Computed values

- amorphous HfO2 with 6.7 OH per nm², F atom (bonded to Cl, and to Hf of the surface) of intact adsorbed ClF3, coverage 0.84 per nm²: r2SCAN ΔSCF on r2SCAN+rVV10 geometries (remark: not checked against measurements; one small patch, and a learned potential made the glass; at best metastable, as a reacted form is lower; less sure, as electrons probably drifted into a level that the hole pulls down) core-level F 1s binding-energy shift (relative to F bonded to Cl in gaseous ClF3, 1.71 Å from its heavy neighbour) -3.30 eV, final-state (screening) part of the F 1s shift (relative to F bonded to Cl in gaseous ClF3, 1.71 Å from its heavy neighbour) -2.12 eV
- α-Al2O3 (R-3c), F(O)–C(Al), charge +2, atom: F with 3 Al at 1.85 to 2.13 Å, part of the defect: r2SCAN ΔSCF (remark: such values missed their lab check, which had only other elements) core-level F 1s binding-energy shift (relative to F on O's site at charge +1) -0.09 eV, initial-state part of the F 1s shift (relative to F on O's site at charge +1) -0.30 eV, final-state (screening) part of the F 1s shift (relative to F on O's site at charge +1) 0.21 eV
- Si0.5Ge0.5(100)-(2×1), with one H on each dimer atom, F atom (bonded to Si of the surface; F-surface Si 1.62 Å; one of 2 alike) of reacted ClF3 (split into Cl (on Si) and 3 × F (on Si)), coverage 0.82 per nm²: HSE06 ΔSCF on r2SCAN+rVV10 geometries (remark: not checked against measurements; one random arrangement of the alloy; other products may be lower) core-level F 1s binding-energy shift (relative to F bonded to Cl in gaseous ClF3, the mean over its unlike such atoms) -3.07 eV
- am-SiO2 with a surface concentration of 4.1 Si-CH3 moieties per nm², F atom (bonded to C of the surface) of reacted XeF2 (split into Xe (with no bond to the surface), CH3F (with CH3 from the slab, with no bond to the surface) and F (on Si)), 0.69 nm⁻² coverage: HSE06 ΔSCF on r2SCAN+rVV10 geometries (remark: not checked against measurements; one small patch, and a learned potential made the glass; other products may be lower) core-level F 1s binding-energy shift (relative to F bonded to Xe in gaseous XeF2) 0.08 eV